Li2SrSiO4 (#152), evaluated at temperature T = 600 K
functional: DFT (r2SCAN)
Λ_median of heat-carrying phonons: 11 nm
median v_g of heat-carrying phonons: 3.7 km s⁻¹
κ-weighted median phonon relaxation time: 3.2 ps

inverse spinel NiAl2O4 (#91), evaluated at temperature T = 300 K
functional: r²SCAN+U
Λ_median of heat-carrying phonons: 250 nm
median v_g of heat-carrying phonons: 5.3 km s⁻¹
κ-weighted median phonon relaxation time: 37 ps